First-principles data

r2SCAN+SOC run on SrRhGeSi2 (I4mm, no. 107) finished: density of states within about 0.4 eV of the Fermi level = 0.363 states/eV per atom
vdW-DF-cx run on A15 Cr3Rh, Y incorporated on the Rh sublattice, 25% Y finished: density of states within about 0.4 eV of the Fermi level = 1.214 states/eV per atom
PBEsol run on CrIr3 (P63/mmc, no. 194) finished: density of states within about 0.4 eV of the Fermi level = 0.842 states/eV per atom, largest spin moment on one atom = 0.000 μB
HSE06 run on Ti2TaAlC2 (P-3m1, no. 164) finished: density of states within about 0.4 eV of the Fermi level = 0.268 states/eV per atom, shear modulus (Hill average) = 153.7 GPa, Young's modulus (Hill average) = 365.0 GPa, elastic constant C11 = 415.5 GPa, elastic constant C12 = 84.89 GPa, elastic constant C13 = 100.4 GPa
r2SCAN run on Zr2CuSi4 (Cmcm, no. 63) finished: density of states within about 0.4 eV of the Fermi level = 0.265 states/eV per atom
LDA run on C11b Cr2Al (I4/mmm), Nb substituting for Al, 1 in 9 finished: density of states within about 0.4 eV of the Fermi level = 0.798 states/eV per atom
OFR2 run on Zr3CoSi3 (C2/m, no. 12) finished: density of states within about 0.4 eV of the Fermi level = 0.546 states/eV per atom
r2SCAN+rVV10+SOC run on Y2IrNi (Fm-3m, no. 225) finished: density of states within about 0.4 eV of the Fermi level = 0.534 states/eV per atom
TM run on Sn3TeSeS2 (P-1, no. 2) finished: density of states within about 0.4 eV of the Fermi level = 0.350 states/eV per atom
EV93 run on Hf3Zr3VBi2 (P31m, no. 157), neutral native vanadium interstitial, 27-atom cell (remark: doubtful: the average over energy may be far from the value at the Fermi level itself, and can even change the other way) finished: density of states within about 0.4 eV of the Fermi level = 0.847 states/eV per atom
HSE06 run on PaP2 (protactinium diphosphide) (P4/nmm, no. 129) finished: density of states within about 0.4 eV of the Fermi level = 0.374 states/eV per atom
r2SCAN run on LaPt4CuGa2 (R-3m, no. 166) finished: density of states within about 0.4 eV of the Fermi level = 0.382 states/eV per atom
HISS run on CaZn2Al2 (Cmme, no. 67), Ge incorporated on the Al sublattice (5-fold site), 1 in 12 finished: density of states within about 0.4 eV of the Fermi level = 0.270 states/eV per atom
r2SCAN+SOC run on ZrCuGe (I4/mmm), Si substituting for Ge, 1 in 10 finished: density of states within about 0.4 eV of the Fermi level = 0.318 states/eV per atom
HSE06 run on TiTaSn4 (I4/mcm, no. 140) finished: density of states within about 0.4 eV of the Fermi level = 0.429 states/eV per atom
BLYP run on W4PtCuAl10 (I4/mmm), Fe substituting for Al (next to 8 Al and 4 W), 10% Fe finished: density of states within about 0.4 eV of the Fermi level = 0.587 states/eV per atom, spin polarisation near the Fermi level = -5.86 %, net spin moment of the cell = 3.497 μB, largest spin moment on one atom = 2.609 μB
HSE06 run on ordered Hf0.6Ti0.4C (C2/m, no. 12), Nb incorporated on the Ti sublattice, 1 in 6 finished: density of states within about 0.4 eV of the Fermi level = 0.114 states/eV per atom
GFN1-xTB (tight binding) run on Nb3Se4 (P63/m), Te substituting for Se (6-fold site), 1 in 24 finished: density of states within about 0.4 eV of the Fermi level = 0.995 states/eV per atom
PBEsol run on Ca4MgAg3 (P4/mmm, no. 123), neutral interstitial O atom, 32-atom cell finished: density of states within about 0.4 eV of the Fermi level = 0.682 states/eV per atom
r2SCAN run on IrCo3Si2 (Pmc21, no. 26), neutral Si-on-Co antisite defect (next to 4 Co, 4 Ir and 5 Si), 24-atom cell finished: density of states within about 0.4 eV of the Fermi level = 0.445 states/eV per atom, spin polarisation near the Fermi level = -20.22 %, net spin moment of the cell = 7.216 μB, largest spin moment on one atom = 1.590 μB
r2SCAN+SOC run on Ti8Ta2C5 (P-1), neutral Ta vacancy, 30-atom cell finished: density of states within about 0.4 eV of the Fermi level = 0.591 states/eV per atom
MS-B86bl run on Zr4CO (P2/m, no. 10) finished: density of states within about 0.4 eV of the Fermi level = 0.759 states/eV per atom
r2SCAN run on VIrCoGa (F-43m, no. 216), Pt incorporated on the Co sublattice, 1 in 8 finished: density of states within about 0.4 eV of the Fermi level = 0.439 states/eV per atom, spin polarisation near the Fermi level = 84.90 %, net spin moment of the cell = 17 μB, largest spin moment on one atom = 1.681 μB
HSE06 run on Ru3Pt5 (P4/mmm, no. 123) finished: density of states within about 0.4 eV of the Fermi level = 0.928 states/eV per atom